First-principles data

With PBEsol, we obtain for FeVO4-IV (remark: not the ground state) a lowest optical phonon at the zone centre (negative if imaginary) of 116.0 cm⁻¹.

With PBEsol, we obtain for Mn2FeGe [F-43m] (remark: doubtful) a lowest optical phonon at the zone centre (negative if imaginary) of 232.2 cm⁻¹.

With PBEsol, we obtain for LiLa2TaO6 [R-3] a lowest optical phonon at the zone centre (negative if imaginary) of -65.27 cm⁻¹, a mean electronic relative permittivity of 4.978, a long-wavelength refractive index (mean over directions) of 2.231 and a birefringence (extraordinary less ordinary index) of -0.091.

Calculations on Mg4Zr5 [I4/mmm] with PBEsol yield a lowest optical phonon at the zone centre (negative if imaginary) of 117.5 cm⁻¹.

Calculations on La3W2N6 [I4/mmm] with PET-OMAD-S (machine-learned potential) yield a lowest optical phonon at the zone centre (negative if imaginary) of 60.44 cm⁻¹.

Calculations on Cs4HgP2 [R-3m] with SevenNet-l3i5 (machine-learned potential) yield a lowest optical phonon at the zone centre (negative if imaginary) of 25.35 cm⁻¹.

Calculations on CaBi2O4 [R-3m] with LDA yield a lowest optical phonon at the zone centre (negative if imaginary) of 42.37 cm⁻¹.

Calculations on CaBi2O6 [P-31m] with PBEsol yield a lowest optical phonon at the zone centre (negative if imaginary) of 71.67 cm⁻¹.

With PBEsol, we obtain for Ca3PtAl3Sn2 [P-62m] a lowest optical phonon at the zone centre (negative if imaginary) of 79.65 cm⁻¹.

Calculations on Mg2NiBr6 [C2/m] with PET-OMat-S+D3(BJ) (machine-learned potential) yield a lowest optical phonon at the zone centre (negative if imaginary) of 61.29 cm⁻¹.

Calculations on Fe3Co5 [P3m1] with PET-OMat-S (machine-learned potential) yield a lowest optical phonon at the zone centre (negative if imaginary) of 54.71 cm⁻¹.

Calculations on V2WSi2 [P4/mbm] with PET-OMAD-S (machine-learned potential) yield a lowest optical phonon at the zone centre (negative if imaginary) of 91.80 cm⁻¹.

Calculations on LaIr2Al3 [Cmcm] with PET-OMat-S (machine-learned potential) yield a lowest optical phonon at the zone centre (negative if imaginary) of 63.47 cm⁻¹.

With PBEsol, we obtain for CaMgZn2Al [I-4m2] a lowest optical phonon at the zone centre (negative if imaginary) of 105.8 cm⁻¹.

With PBEsol, we obtain for WCo4Al [P-3m1] a lowest optical phonon at the zone centre (negative if imaginary) of 57.54 cm⁻¹.

With PBEsol, we obtain for CaLa3Pt2 [Pmc21] a lowest optical phonon at the zone centre (negative if imaginary) of 38.01 cm⁻¹.

Calculations on IrBiSb [P21/c] with PBEsol yield a lowest optical phonon at the zone centre (negative if imaginary) of 56.32 cm⁻¹.

With PET-MAD-S 1.6 (machine-learned potential), we obtain for ZrGa2Al3 [C2/c] a lowest optical phonon at the zone centre (negative if imaginary) of 65.20 cm⁻¹.

Calculations on Ca2Au2PSb [P3m1] with PBEsol yield a lowest optical phonon at the zone centre (negative if imaginary) of 54.70 cm⁻¹.

Calculations on AcTlSe2 [R-3m] with PBEsol yield a lowest optical phonon at the zone centre (negative if imaginary) of 39.76 cm⁻¹.

With PET-MAD-S 1.6 (machine-learned potential), we obtain for La2Au2Ga [P4/mbm] a lowest optical phonon at the zone centre (negative if imaginary) of 27.74 cm⁻¹.

Calculations on Sc6In2N [Fm-3m] with PET-MAD-S 1.6 (machine-learned potential) yield a lowest optical phonon at the zone centre (negative if imaginary) of 105.4 cm⁻¹.

Calculations on ordered Sc0.2In0.8N [I4/m] with PBEsol yield a lowest optical phonon at the zone centre (negative if imaginary) of 138.1 cm⁻¹.

With EAM (force field), we obtain for Co2Ni2Cu [P-3m1] a lowest optical phonon at the zone centre (negative if imaginary) of 78.05 cm⁻¹.